Simulation summary

PbBAsO₅ (P3₁, trigonal), v(O)⁰ defect (site 3 of 5), supercell size: 24 atoms
functional: LAK
calculated largest Eg near the Fermi energy: 4.036 eV
calculated highest occupied to lowest unoccupied eigenvalue gap: 4.036 eV

Mg₂Cd₃Se₂Te₃ (Imm2, orthorhombic), (100)-oriented surface, 8.9 Å thick
functional: r2SCAN meta-GGA
remark: doubtful: the cells may differ in a second way, such as a distortion that only some of them made, so their differences needn't come from the stated change
specific surface energy: 0.3 J m-2

PdAu (Pmma, orthorhombic), v(Au)⁰ defect, supercell size: 32 atoms
functional: PBEsol+DMFT
max. long-lived d moment (PM state): 0.066 μB
largest equal-time local magnetic moment of any d shell: 0.644 μB

Y₂FeCo₃ (P6₃/mmc, hexagonal), (10-10)-oriented surface, 4.4 Å thick
functional: DFT (PBEsol)
mean NN distance: 2.471 Å
geometric slab thickness excluding atomic radii: 3.287 Å
shortest nearest-neighbor distance: 2.244 Å

Ta₃Mo₅ (I4/mmm, tetragonal), (100)-oriented surface, 11.2 Å thick
functional: SevenNet-0 (machine-learned potential)
specific surface energy: 2.5 J m-2

Ta₄Nb₃W (P4/mmm, tetragonal), Nb(Ta)⁰ defect (14-fold site), supercell size: 32 atoms
functional: r2SCAN meta-GGA
average displacement of first-nearest-neighbor atoms away from the defect site: -0.001 Å
maximum atomic displacement in the host lattice: 0.020 Å

Fe₃Ir₈ (C2/m, monoclinic), (100)-oriented surface, 4.1 Å thick
functional: r2SCAN meta-GGA
magnetic moment: 1.1 Bohr magnetons per atom

MoCo₂, slab model of the (001) surface, ~8 Å slab cut parallel to the {0001} planes of the hexagonal parent structure
functional: r2SCAN meta-GGA
calculated electronic band gap: 0.0 eV

Fe₂CoAl₄ (I4/mmm, tetragonal), In(Al) defect, substitution level 1/16
functional: r2SCAN meta-GGA
length of lattice vector a: 5.661 Å
c-axis lattice parameter: 5.707 Å
avg. dopant–NN distance (6 neighbors): 2.518 Å
change in average atomic volume: 1.958 %

clinopyroxene SrCoGe₂O₆, (001)-oriented surface, 7.9 Å thick
functional: HSE12
IP: 7.1 eV

Zr₃TiWSi₃ (P-6c2, hexagonal), Zrᵢ⁰ defect, supercell size: 32 atoms
functional: OFR2
mean density of states in a window of roughly ±0.4 eV centred on EF: 0.569 states/eV per atom

wolframite-type scandium orthoniobate, Ca(Sc) defect, substitution level 1/4
functional: DFT-LDA
total spin moment ms of the cell: 0.964 μB
largest on-site spin moment: 0.074 μB

Ag₄Al₃ (Cm, monoclinic), (010)-oriented surface, 5.9 Å thick
functional: DFT (PBEsol)
calculated electronic band gap: 0.0 eV

Ta₃B₂ (P4/mbm, tetragonal), Se(B) defect, substitution level 1/12
functional: rev-vdW-DF2
mean density of states in a window of roughly ±0.4 eV centred on EF: 0.257 states/eV per atom

Ca₂TeCl₂ (P-3m1, trigonal), Se(Te) defect, substitution level 1/6
functional: DD-r2SCANH
remark: doubtful: the cells may differ in a second way, such as a distortion that only some of them made, so their differences needn't come from the stated change
calculated largest Eg near the Fermi energy: 4.305 eV
calculated highest occupied to lowest unoccupied eigenvalue gap: 4.305 eV

KLi₂SbSe₄ (I-42m, tetragonal), Bi(Se) defect, substitution level 1/16
functional: DD-RSH-CAM
remark: doubtful
total spin moment ms of the cell: 1 μB